Computed values

We ran r2SCAN+D3(BJ) on a two-dimensional crystal of SnSeTe (two monolayers in the same orientation, tellurium above tin) and found that its density of states within about 0.2 eV of the Fermi level is 0.331 states/eV per atom. We ran PBEsol on a two-dimensional crystal of iron(II) bromide (FeBr2) (parallel-stacked bilayer, Br on top of Br) and found that its density of states within about 0.2 eV of the Fermi level is 0.898 states/eV per atom, its spin polarisation near the Fermi level is -100 % and its largest spin moment on one atom is 3.487 μB. We ran SCAN on a two-dimensional crystal of niobium disulfide (NbS2) (two monolayers stacked with a 180° twist, sulfur above sulfur) and found that its density of states within about 0.2 eV of the Fermi level is 0.544 states/eV per atom. When a sheet of TaS2 is calculated with r2SCAN+rVV10, the density of states within about 0.2 eV of the Fermi level is 0.508 states/eV per atom.